Computed values

## Ni (nickel) (Fm-3m, No. 225), atomic S_ads on the (111) face, unreconstructed, with the A step (close-packed, with a square microfacet), on the vicinal (557) surface with terraces 12.0 Å wide, one S per 7.3 Å of step, with S at the step, bonded to 2 Ni of the step's foot, 2 Ni of the step's edge and 1 Ni of the terrace
PBEsol results
magnetic moment of S: 0.0 μB